| Crystal | Case | Theory | Result |
|---|---|---|---|
| the gas-phase oxidative addition Mo(EtCp)2 + H2 → MoH2(EtCp)2 | - | ωB97X-D3(BJ) | entropy of activation at 298 K and 1 bar relative to the separated reactants on the triplet path -100.7 J/(mol K); ZPE correction to ΔH‡ (triplet surface, relative to separated reactants) 6.1 kJ/mol |
| gas-phase formation of Al(C2H5)(CH3O)2 and C2H6 from Al(C2H5)2(CH3O) and CH3OH by protonolysis | - | ωB97X-D3(BJ) | entropy of activation at 298 K and 1 bar (singlet pathway, from separated reactants) -170.1 J/(mol K); ZPVE term in the enthalpy barrier for the singlet channel with respect to infinitely separated reactants -3.6 kJ/mol |
| the gas-phase reaction Ru(dmbd)(CO)2 + Si(CH3)(OSiH3)3 → Ru(Si(OSiH3)3)(dmbd)(CH3)(CO)2 | second reactant: a molecular model of a methyl; surface modeled: a low-k organosilicate; dmbd: 2,3-dimethylbutadiene | ωB97X-D3(BJ) | entropy of activation at 298 K and 1 bar (singlet pathway, from separated reactants) -239.3 J/(mol K); ZPVE term in the enthalpy barrier for the singlet channel with respect to infinitely separated reactants 7.9 kJ/mol |
| gas-phase formation of SiCl2(OH)2 and HCl from SiCl3OH and H2O by protonolysis | - | ωB97X-D3(BJ) | entropy of activation at 298 K and 1 bar (singlet pathway, from separated reactants) -164.3 J/(mol K); ZPVE term in the enthalpy barrier for the singlet channel with respect to infinitely separated reactants 7.4 kJ/mol |
| gas-phase protolysis Nb((CH3)3CN)(N(CH3)2)3 + CH3CH(CH3)OH → Nb(CH3CH(CH3)O)((CH3)3CN)(N(CH3)2)2 + HN(CH3)2 | - | ωB97X-D3(BJ) | entropy of activation at 298 K and 1 bar (singlet pathway, from separated reactants) -193.3 J/(mol K); ZPVE term in the enthalpy barrier for the singlet channel with respect to infinitely separated reactants -4.0 kJ/mol |
| gas-phase formation of MoO2I2 and HBr from MoO2BrI and HI by protonolysis | - | ωB97X-D3(BJ) | entropy of activation at 298 K and 1 bar (singlet pathway, from separated reactants) -151.0 J/(mol K); ZPVE term in the enthalpy barrier for the singlet channel with respect to infinitely separated reactants -2.9 kJ/mol |
| formation of MoH(C6H6)(CH3O)(CO)2 from Mo(C6H6)(CO)2 and CH3OH by gas-phase oxidative addition | - | ωB97X-D3(BJ) | entropy of activation at 298 K and 1 bar (singlet pathway, from separated reactants) -164.9 J/(mol K); ZPVE term in the enthalpy barrier for the singlet channel with respect to infinitely separated reactants -9.3 kJ/mol |
| the gas-phase protolysis Pt(MeCp)(CH3)3 + (CH3)2NNH2 → Pt(CH3N(CH3)NH)(MeCp)(CH3)2 + CH4 | - | ωB97X-D3(BJ) | entropy of activation at 298 K and 1 bar (singlet pathway, from separated reactants) -210.8 J/(mol K); ZPVE term in the enthalpy barrier for the singlet channel with respect to infinitely separated reactants -7.4 kJ/mol |
| bimolecular metathesis of gaseous SiH(CH3)2(N(CH3)2) and AlH3 to gaseous SiH2(CH3)(N(CH3)2) and AlH2(CH3) | - | ωB97X-D3(BJ) | entropy of activation at 298 K and 1 bar (singlet pathway, from separated reactants) -170.4 J/(mol K); ZPVE term in the enthalpy barrier for the singlet channel with respect to infinitely separated reactants 15.9 kJ/mol |
| gas-phase formation of SiBr2I2 and HBr from SiBr3I and HI by protonolysis | - | ωB97X-D3(BJ) | entropy of activation at 298 K and 1 bar (singlet pathway, from separated reactants) -138.6 J/(mol K); ZPVE term in the enthalpy barrier for the singlet channel with respect to infinitely separated reactants -1.4 kJ/mol |
| gas-phase oxidative addition Mo(EtCp)2 + CH4 → MoH(EtCp)2(CH3) | - | ωB97X-D3(BJ) | entropy of activation at 298 K and 1 bar relative to the separated reactants on the triplet path -139.8 J/(mol K); ZPE correction to ΔH‡ (triplet surface, relative to separated reactants) -2.6 kJ/mol |
| gas-phase formation of SiH(OH)3 and HCl from SiHCl(OH)2 and H2O by protonolysis | - | ωB97X-D3(BJ) | entropy of activation at 298 K and 1 bar (singlet pathway, from separated reactants) -167.5 J/(mol K); ZPVE term in the enthalpy barrier for the singlet channel with respect to infinitely separated reactants 14.5 kJ/mol |
| gas-phase formation of GeH3OCH2CH3 and H2 from GeH4 and CH3CH2OH by protonolysis | - | ωB97X-D3(BJ) | entropy of activation at 298 K and 1 bar (singlet pathway, from separated reactants) -132.9 J/(mol K); ZPVE term in the enthalpy barrier for the singlet channel with respect to infinitely separated reactants -6.2 kJ/mol |
| ligand redistribution BBr2CH2CH3(g) + Zn(C2H5)2(g) → BBr(CH2CH3)2(g) + Zn(C2H5)Br(g) | - | ωB97X-D3(BJ) | entropy of activation at 298 K and 1 bar (singlet pathway, from separated reactants) -197.9 J/(mol K); ZPVE term in the enthalpy barrier for the singlet channel with respect to infinitely separated reactants 4.1 kJ/mol |
| gas-phase formation of Ta(CH3O)3(NH2)2 and CH3OH from Ta(CH3O)4(NH2) and NH3 by protonolysis | - | ωB97X-D3(BJ) | entropy of activation at 298 K and 1 bar (singlet pathway, from separated reactants) -168.8 J/(mol K); ZPVE term in the enthalpy barrier for the singlet channel with respect to infinitely separated reactants -0.6 kJ/mol |
| gas-phase addition pathway from MoO2Cl2 + H2S to MoO(OH)(SH)Cl2 | - | ωB97X-D3(BJ) | entropy of activation at 298 K and 1 bar (singlet pathway, from separated reactants) -151.8 J/(mol K); ZPVE term in the enthalpy barrier for the singlet channel with respect to infinitely separated reactants -0.3 kJ/mol |
| gas-phase formation of Mo(NH2NH)I3 and HI from MoI4 and N2H4 by protonolysis | - | ωB97X-D3(BJ) | entropy of activation at 298 K and 1 bar relative to the separated reactants on the triplet path -155.0 J/(mol K); ZPE correction to ΔH‡ (triplet surface, relative to separated reactants) -10.3 kJ/mol |
| the gas-phase ligand exchange Ir(acac)3 + AlH3 → IrH(acac)2 + AlH2(acac) | acac: acetylacetonate | ωB97X-D3(BJ) | entropy of activation at 298 K and 1 bar (singlet pathway, from separated reactants) -153.7 J/(mol K); ZPVE term in the enthalpy barrier for the singlet channel with respect to infinitely separated reactants 12.0 kJ/mol |
| gas-phase protolysis Ru(acac)3 + HCl → Ru(acac)2Cl + Hacac | Hacac: acetylacetone (enol), acac: acetylacetonate | ωB97X-D3(BJ) | molar activation entropy from infinitely separated reactants along the doublet reaction path at 1 bar and 298 K -153.5 J/(mol K); ΔZPE‡ (doublet, relative to separated reactants) 11.5 kJ/mol |
| gas-phase abstraction Rh(EtCp)(CO)2 + O → Rh(cyclo[C(CH2CH2)CHCHCHCH])(CO)2 + OH | - | ωB97X-D3(BJ) | entropy of activation at 298 K and 1 bar relative to the separated reactants on the triplet path -135.2 J/(mol K); ZPE correction to ΔH‡ (triplet surface, relative to separated reactants) -15.9 kJ/mol |
| gas-phase oxidative addition Cu(hfac) + CH3OH → CuH(CH3O)(hfac) | hfac: hexafluoroacetylacetonate | ωB97X-D3(BJ) | entropy of activation at 298 K and 1 bar (singlet pathway, from separated reactants) -168.0 J/(mol K); ZPVE term in the enthalpy barrier for the singlet channel with respect to infinitely separated reactants -4.1 kJ/mol |
| the gas-phase protolysis Al(CH3)2Cl + CH3SH → Al(CH3S)(CH3)Cl + CH4 | - | ωB97X-D3(BJ) | entropy of activation at 298 K and 1 bar (singlet pathway, from separated reactants) -173.5 J/(mol K); ZPVE term in the enthalpy barrier for the singlet channel with respect to infinitely separated reactants 1.0 kJ/mol |
| bimolecular gas-phase abstraction step Br + SiH2I2 → SiHI2 + HBr | - | ωB97X-D3(BJ) | molar activation entropy from infinitely separated reactants along the doublet reaction path at 1 bar and 298 K -102.1 J/(mol K); ΔZPE‡ (doublet, relative to separated reactants) -14.2 kJ/mol |
| gas-phase ligand exchange Pt(CH3)3Cp + SiH3N(CH3)2 → Pt(N(CH3)2)(CH3)2Cp + SiH3CH3 | - | ωB97X-D3(BJ) | entropy of activation at 298 K and 1 bar (singlet pathway, from separated reactants) -226.5 J/(mol K); ZPVE term in the enthalpy barrier for the singlet channel with respect to infinitely separated reactants 7.7 kJ/mol |